Calculated properties

crystal	symmetry	functional	result	measured
Rb₂TeSe₄	C2/m	Boltzmann equation in r2SCAN+rVV10	off-diagonal share of the lattice thermal conductivity at 300 K from r2SCAN Boltzmann transport 12.00 %; ratio of κ_L in the most conductive direction to that in the least conductive at 300 K (Boltzmann transport, r²SCAN) 2.04; smallest principal value of the lattice thermal conductivity tensor at 300 K from the Boltzmann transport equation with r²SCAN 0.69 W/(m K); average phonon broadening relative to mode frequency at 300 K from the BTE with the r2SCAN functional 3.50 %; direction-averaged lattice thermal conductivity κ_L at 300 K from dispersion-corrected r2SCAN 1 W/(m K)	-
Ca₂LaAgF₈	I4/mmm	Boltzmann equation in r2SCAN	off-diagonal share of the lattice thermal conductivity at 300 K from r2SCAN Boltzmann transport 17.00 %; ratio of κ_L in the most conductive direction to that in the least conductive at 300 K (Boltzmann transport, r²SCAN) 1.07; smallest principal value of the lattice thermal conductivity tensor at 300 K from the Boltzmann transport equation with r²SCAN 2.71 W/(m K); average phonon broadening relative to mode frequency at 300 K from the BTE with the r2SCAN functional 5.00 %; r2SCAN direction-averaged lattice thermal conductivity κ_L at 300 K 2.83 W/(m K)	-
chalcopyrite BeGeAs₂	-	Boltzmann equation in r2SCAN	off-diagonal share of the lattice thermal conductivity at 300 K from r2SCAN Boltzmann transport 0.30 %; ratio of κ_L in the most conductive direction to that in the least conductive at 300 K (Boltzmann transport, r²SCAN) 1.02; smallest principal value of the lattice thermal conductivity tensor at 300 K from the Boltzmann transport equation with r²SCAN 45.32 W/(m K); average phonon broadening relative to mode frequency at 300 K from the BTE with the r2SCAN functional 0.24 %; r2SCAN direction-averaged lattice thermal conductivity κ_L at 300 K 46.1 W/(m K)	-
Cu₂Ga₂TeSe₃	C2	Boltzmann equation in r2SCAN	off-diagonal share of the lattice thermal conductivity at 300 K from r2SCAN Boltzmann transport 1.49 %; ratio of κ_L in the most conductive direction to that in the least conductive at 300 K (Boltzmann transport, r²SCAN) 1.18; smallest principal value of the lattice thermal conductivity tensor at 300 K from the Boltzmann transport equation with r²SCAN 6.51 W/(m K); average phonon broadening relative to mode frequency at 300 K from the BTE with the r2SCAN functional 1.69 %; r2SCAN direction-averaged lattice thermal conductivity κ_L at 300 K 7.07 W/(m K)	-
Zr₃GeO₈	I4̄2m	Boltzmann equation in r2SCAN	off-diagonal share of the lattice thermal conductivity at 300 K from r2SCAN Boltzmann transport 11.00 %; ratio of the largest to the smallest principal lattice thermal conductivity at 300 K calculated with r2SCAN 1.27; lowest directional κ_L at 300 K (r2SCAN) 3.82 W/(m K); mean fractional phonon linewidth ⟨Γ/ω⟩ at T = 300 K from r²SCAN 2.3 %; r2SCAN BTE lattice thermal conductivity at 300 K, averaged over x, y and z 4.52 W/(m K)	-
Sc₂TeS₂	P3̄m1	Boltzmann equation in r2SCAN+rVV10	off-diagonal share of the lattice thermal conductivity at 300 K from r2SCAN Boltzmann transport 9.00 %; ratio of κ_L in the most conductive direction to that in the least conductive at 300 K (Boltzmann transport, r²SCAN) 1.28; smallest principal value of the lattice thermal conductivity tensor at 300 K from the Boltzmann transport equation with r²SCAN 1.75 W/(m K); average phonon broadening relative to mode frequency at 300 K from the BTE with the r2SCAN functional 4.80 %; direction-averaged lattice thermal conductivity κ_L at 300 K from dispersion-corrected r2SCAN 1.91 W/(m K)	-
CaZnSn₂As₄	I4̄	Boltzmann equation in r2SCAN+rVV10	off-diagonal share of the lattice thermal conductivity at 300 K from r2SCAN Boltzmann transport 8.77 %; ratio of κ_L in the most conductive direction to that in the least conductive at 300 K (Boltzmann transport, r²SCAN) 1.15; smallest principal value of the lattice thermal conductivity tensor at 300 K from the Boltzmann transport equation with r²SCAN 1.45 W/(m K); average phonon broadening relative to mode frequency at 300 K from the BTE with the r2SCAN functional 2.67 %; direction-averaged lattice thermal conductivity κ_L at 300 K from dispersion-corrected r2SCAN 1.59 W/(m K)	-
PbSb2O6	P-31m	Boltzmann equation in r2SCAN	off-diagonal share of the lattice thermal conductivity at 300 K from r2SCAN Boltzmann transport 4.13 %; ratio of κ_L in the most conductive direction to that in the least conductive at 300 K (Boltzmann transport, r²SCAN) 2.81; smallest principal value of the lattice thermal conductivity tensor at 300 K from the Boltzmann transport equation with r²SCAN 2.54 W/(m K); average phonon broadening relative to mode frequency at 300 K from the BTE with the r2SCAN functional 1.17 %; r2SCAN direction-averaged lattice thermal conductivity κ_L at 300 K 5.59 W/(m K)	-
InNb₃O₉	P2₁	Boltzmann equation in r2SCAN	off-diagonal share of the lattice thermal conductivity at 300 K from r2SCAN Boltzmann transport 42.40 %; ratio of κ_L in the most conductive direction to that in the least conductive at 300 K (Boltzmann transport, r²SCAN) 1.39; lowest directional κ_L at 300 K (r2SCAN) 1.50 W/(m K); average phonon broadening relative to mode frequency at 300 K from the BTE with the r2SCAN functional 4.48 %; r2SCAN BTE lattice thermal conductivity at 300 K, averaged over x, y and z 1.90 W/(m K)	-
Mg₂Si₂AsP₃	C2	Boltzmann equation in r2SCAN	off-diagonal share of the lattice thermal conductivity at 300 K from r2SCAN Boltzmann transport 0.53 %; ratio of κ_L in the most conductive direction to that in the least conductive at 300 K (Boltzmann transport, r²SCAN) 1.21; smallest principal value of the lattice thermal conductivity tensor at 300 K from the Boltzmann transport equation with r²SCAN 18.42 W/(m K); average phonon broadening relative to mode frequency at 300 K from the BTE with the r2SCAN functional 0.62 %; r2SCAN direction-averaged lattice thermal conductivity κ_L at 300 K 19.9 W/(m K)	-
SrPo	Fm-3m	Boltzmann equation in r2SCAN	off-diagonal share of the lattice thermal conductivity at 300 K from r2SCAN Boltzmann transport 0.58 %; ratio of κ_L in the most conductive direction to that in the least conductive at 300 K (Boltzmann transport, r²SCAN) 1.00; smallest principal value of the lattice thermal conductivity tensor at 300 K from the Boltzmann transport equation with r²SCAN 6.29 W/(m K); average phonon broadening relative to mode frequency at 300 K from the BTE with the r2SCAN functional 1.25 %; r2SCAN BTE lattice thermal conductivity at 300 K, averaged over x, y and z 6.29 W/(m K); average lattice thermal conductivity at 300 K for a grain size of 50 nm (r2SCAN) 3.3 W/(m K)	-
gahnite (zinc aluminate)	-	Boltzmann equation in r2SCAN	off-diagonal share of the lattice thermal conductivity at 300 K from r2SCAN Boltzmann transport 3.32 %; ratio of κ_L in the most conductive direction to that in the least conductive at 300 K (Boltzmann transport, r²SCAN) 1.00; smallest principal value of the lattice thermal conductivity tensor at 300 K from the Boltzmann transport equation with r²SCAN 29.18 W/(m K); mean fractional phonon linewidth ⟨Γ/ω⟩ at T = 300 K from r²SCAN 0.8 %; r2SCAN direction-averaged lattice thermal conductivity κ_L at 300 K 29.18 W/(m K)	thermal conductivity = 27.3 W/(m K) (ceramic, 97.0% dense, xenon flash)
alpha-dibismuth tritelluride	-	Boltzmann equation in r2SCAN+rVV10	off-diagonal share of the lattice thermal conductivity at 300 K from r2SCAN Boltzmann transport 5.14 %; ratio of κ_L in the most conductive direction to that in the least conductive at 300 K (Boltzmann transport, r²SCAN) 2.99; smallest principal value of the lattice thermal conductivity tensor at 300 K from the Boltzmann transport equation with r²SCAN 0.74 W/(m K); average phonon broadening relative to mode frequency at 300 K from the BTE with the r2SCAN functional 2.11 %; r2SCAN BTE lattice thermal conductivity at 300 K, averaged over x, y and z 1.72 W/(m K)	thermal conductivity = 3 W/(m K) (tetradymite, 300 K)
NaLuTi₂O₆	Pmn2₁	Boltzmann equation in r2SCAN	off-diagonal share of the lattice thermal conductivity at 300 K from r2SCAN Boltzmann transport 25.76 %; ratio of κ_L in the most conductive direction to that in the least conductive at 300 K (Boltzmann transport, r²SCAN) 1.18; smallest principal value of the lattice thermal conductivity tensor at 300 K from the Boltzmann transport equation with r²SCAN 3.22 W/(m K); average phonon broadening relative to mode frequency at 300 K from the BTE with the r2SCAN functional 3.51 %; r2SCAN direction-averaged lattice thermal conductivity κ_L at 300 K 3.5 W/(m K)	-
tetragonal strontium tungsten oxide	-	Boltzmann equation in r2SCAN	off-diagonal share of the lattice thermal conductivity at 300 K from r2SCAN Boltzmann transport 8.05 %; ratio of κ_L in the most conductive direction to that in the least conductive at 300 K (Boltzmann transport, r²SCAN) 1.05; lowest directional κ_L at 300 K (r2SCAN) 3.02 W/(m K); average phonon broadening relative to mode frequency at 300 K from the BTE with the r2SCAN functional 2.24 %; r2SCAN BTE lattice thermal conductivity at 300 K, averaged over x, y and z 3.12 W/(m K)	thermal conductivity = 3 W/(m K) (single crystal, 298 K)
YMoN₂	Pnma	Boltzmann equation in r2SCAN	off-diagonal share of the lattice thermal conductivity at 300 K from r2SCAN Boltzmann transport 0.94 %; average phonon broadening relative to mode frequency at 300 K from the BTE with the r2SCAN functional 0.53 %	-
CuAl₂AsSe₂	I4̄m2	Boltzmann equation in r2SCAN	off-diagonal share of the lattice thermal conductivity at 300 K from r2SCAN Boltzmann transport 1.05 %; ratio of κ_L in the most conductive direction to that in the least conductive at 300 K (Boltzmann transport, r²SCAN) 2.10; smallest principal value of the lattice thermal conductivity tensor at 300 K from the Boltzmann transport equation with r²SCAN 4.79 W/(m K); mean fractional phonon linewidth ⟨Γ/ω⟩ at T = 300 K from r²SCAN 1.4 %; r2SCAN BTE lattice thermal conductivity at 300 K, averaged over x, y and z 8.29 W/(m K)	-
RbLiCdTe₂	I4̄m2	Boltzmann equation in r2SCAN+rVV10	off-diagonal share of the lattice thermal conductivity at 300 K from r2SCAN Boltzmann transport 5.00 %; ratio of κ_L in the most conductive direction to that in the least conductive at 300 K (Boltzmann transport, r²SCAN) 1.81; smallest principal value of the lattice thermal conductivity tensor at 300 K from the Boltzmann transport equation with r²SCAN 0.72 W/(m K); average phonon broadening relative to mode frequency at 300 K from the BTE with the r2SCAN functional 3.20 %; direction-averaged lattice thermal conductivity κ_L at 300 K from dispersion-corrected r2SCAN 1.1 W/(m K)	-
Ba₂ZnO₃	C2/c	Boltzmann equation in r2SCAN	off-diagonal share of the lattice thermal conductivity at 300 K from r2SCAN Boltzmann transport 21.00 %; ratio of κ_L in the most conductive direction to that in the least conductive at 300 K (Boltzmann transport, r²SCAN) 1.21; smallest principal value of the lattice thermal conductivity tensor at 300 K from the Boltzmann transport equation with r²SCAN 1.80 W/(m K); average phonon broadening relative to mode frequency at 300 K from the BTE with the r2SCAN functional 4.10 %; r2SCAN direction-averaged lattice thermal conductivity κ_L at 300 K 1.94 W/(m K)	-
La(CN2)Br	P21/m	Boltzmann equation in r2SCAN	off-diagonal share of the lattice thermal conductivity at 300 K from r2SCAN Boltzmann transport 4.51 %; ratio of κ_L in the most conductive direction to that in the least conductive at 300 K (Boltzmann transport, r²SCAN) 1.45; smallest principal value of the lattice thermal conductivity tensor at 300 K from the Boltzmann transport equation with r²SCAN 2.99 W/(m K); average phonon broadening relative to mode frequency at 300 K from the BTE with the r2SCAN functional 1.77 %; r2SCAN BTE lattice thermal conductivity at 300 K, averaged over x, y and z 3.77 W/(m K)	-
SrCaPb	Pnma	Boltzmann equation in r2SCAN	off-diagonal share of the lattice thermal conductivity at 300 K from r2SCAN Boltzmann transport 4.00 %; ratio of κ_L in the most conductive direction to that in the least conductive at 300 K (Boltzmann transport, r²SCAN) 1.16; smallest principal value of the lattice thermal conductivity tensor at 300 K from the Boltzmann transport equation with r²SCAN 1.33 W/(m K); average phonon broadening relative to mode frequency at 300 K from the BTE with the r2SCAN functional 1.60 %; r2SCAN BTE lattice thermal conductivity at 300 K, averaged over x, y and z 1.40 W/(m K)	-
Cu₂InGaTe₄	I4̄	Boltzmann equation in r2SCAN+rVV10	off-diagonal share of the lattice thermal conductivity at 300 K from r2SCAN Boltzmann transport 1.06 %; ratio of κ_L in the most conductive direction to that in the least conductive at 300 K (Boltzmann transport, r²SCAN) 1.07; smallest principal value of the lattice thermal conductivity tensor at 300 K from the Boltzmann transport equation with r²SCAN 8.17 W/(m K); mean phonon Γ/ω (r2SCAN+vdW, 300 K) 1.2 %; r2SCAN BTE lattice thermal conductivity at 300 K, averaged over x, y and z 8.56 W/(m K)	-
SmZnAsO	P4/nmm	Boltzmann equation in r2SCAN	off-diagonal share of the lattice thermal conductivity at 300 K from r2SCAN Boltzmann transport 2.00 %; ratio of κ_L in the most conductive direction to that in the least conductive at 300 K (Boltzmann transport, r²SCAN) 2.66; smallest principal value of the lattice thermal conductivity tensor at 300 K from the Boltzmann transport equation with r²SCAN 2.90 W/(m K); average phonon broadening relative to mode frequency at 300 K from the BTE with the r2SCAN functional 1.90 %; r2SCAN BTE lattice thermal conductivity at 300 K, averaged over x, y and z 6.12 W/(m K); average lattice thermal conductivity at 300 K for a grain size of 20 nm (r2SCAN) 2.91 W/(m K)	-
Ag₂GaAlTe₄	I4̄	Boltzmann equation in r2SCAN	off-diagonal share of the lattice thermal conductivity at 300 K from r2SCAN Boltzmann transport 4.63 %; ratio of κ_L in the most conductive direction to that in the least conductive at 300 K (Boltzmann transport, r²SCAN) 1.04; smallest principal value of the lattice thermal conductivity tensor at 300 K from the Boltzmann transport equation with r²SCAN 1.62 W/(m K); average phonon broadening relative to mode frequency at 300 K from the BTE with the r2SCAN functional 2.76 %; r2SCAN BTE lattice thermal conductivity at 300 K, averaged over x, y and z 1.67 W/(m K); average lattice thermal conductivity at 300 K for a grain size of 20 nm (r2SCAN) 0.598 W/(m K)	-